Q: What does DFT (PBE) give for the (010) facet of MgCu2TiO4 (magnesium copper titanium oxide) (C2/m) (4.6-Å-thick slab)?
A: The average nearest-neighbor distance is 1.854 Å, the distance between the top and bottom atomic planes of the slab is 3.330 Å and the minimum distance between any two atoms is 1.804 Å.

Q: What does DFT (r2SCAN) give for the (010) facet of V-W compound VW3 (Cmmm) (6.7-Å-thick slab)?
A: The average nearest-neighbor distance is 2.651 Å, the distance between the top and bottom atomic planes of the slab is 4.358 Å and the minimum distance between any two atoms is 2.639 Å.

Task: estimate the DFT (PBEsol) result for the (100) facet of Ru-Co-Al compound RuCoAl (I4mm) (5.7-Å-thick slab).
Answer: average nearest-neighbor distance 2.462 Å, distance between the top and bottom atomic planes of the slab 4.131 Å and minimum distance between any two atoms 2.447 Å

Task: estimate the PBE+D3(BJ) result for a two-dimensional crystal of PtSSe (P21/m) (number of layers: 1).
Answer: average nearest-neighbor distance 2.432 Å, thickness excluding van der Waals radii 2.671 Å, a 3.617 Å and unit cell dimension b 6.270 Å

Q: What does DFT (PBE) give for the (11-20) facet of GaAlNAs (R3m) (3.5-Å-thick slab)?
A: The average nearest-neighbor distance is 1.983 Å, the distance between the top and bottom atomic planes of the slab is 2.886 Å and the minimum distance between any two atoms is 1.808 Å.

Q: What does DFT (r2SCAN) give for the (001) surface of orthorhombic BaCl2 (Pnma) (14.0 Å film)?
A: The average nearest-neighbor distance is 3.077 Å, the distance between the top and bottom atomic planes of the slab is 12.67 Å and the minimum distance between any two atoms is 3.036 Å.

Task: estimate the DFT (PBEsol) result for the (110) facet of Li-Ag-Cd compound LiAg2Cd (Fm-3m) (9.1-Å-thick slab).
Answer: average nearest-neighbor distance 2.771 Å, distance between the top and bottom atomic planes of the slab 7.649 Å and minimum distance between any two atoms 2.765 Å

Q: What does DFT (PBE) give for the (110) facet of YScN2 (yttrium scandium nitride) (P4/mmm) (16.5-Å-thick slab)?
A: The average nearest-neighbor distance is 2.294 Å, the distance between the top and bottom atomic planes of the slab is 14.30 Å and the minimum distance between any two atoms is 2.146 Å.

Q: What does PBE+D3(BJ) give for a sheet of InPN2 (P3m1) (2 layers)?
A: The average nearest-neighbor distance is 1.812 Å, the thickness excluding van der Waals radii is 10.92 Å and the mean spacing of neighbouring layers is 7.186 Å.

Task: estimate the DFT (PBE) result for the (110) facet of L10 AuAg (P4/mmm) (6.2-Å-thick slab).
Answer: average nearest-neighbor distance 2.903 Å and distance between the top and bottom atomic planes of the slab 4.160 Å

Task: estimate the DFT (PBE) result for the (100) facet of WRuO4 (tungsten ruthenium oxide) (Cmmm) (10.2-Å-thick slab).
Answer: average nearest-neighbor distance 1.929 Å, distance between the top and bottom atomic planes of the slab 9.800 Å and minimum distance between any two atoms 1.800 Å

Q: What does DFT (LDA) give for the (100) facet of C54-titanium disilicide (5.9-Å-thick slab)?
A: The average nearest-neighbor distance is 2.438 Å, the distance between the top and bottom atomic planes of the slab is 4.661 Å and the minimum distance between any two atoms is 2.391 Å.

Task: estimate the DFT (PBEsol) result for a (110) film of WSi2 (about 9 Å thick, with Ta for the outermost W).
Answer: average nearest-neighbor distance 2.580 Å, thickness excluding van der Waals radii 6.831 Å and distance from a substituted site to the nearest host atom in the film 2.601 Å

Q: What does DFT (PBEsol) give for the (100) surface of tetragonal WO3 (P4/ncc) (5.3 Å film)?
A: The average nearest-neighbor distance is 1.771 Å, the distance between the top and bottom atomic planes of the slab is 4.910 Å and the minimum distance between any two atoms is 1.713 Å.

Task: estimate the DFT (PBEsol) result for the (010) facet of ordered Zr0.5Ti0.5Si (P21/m) (5.5-Å-thick slab).
Answer: average nearest-neighbor distance 2.486 Å, distance between the top and bottom atomic planes of the slab 3.891 Å and minimum distance between any two atoms 2.369 Å

Q: What does DFT (PBE) give for the (010) facet of MnP-type PdSn (6.0-Å-thick slab)?
A: The average nearest-neighbor distance is 2.678 Å, the distance between the top and bottom atomic planes of the slab is 3.917 Å and the minimum distance between any two atoms is 2.664 Å.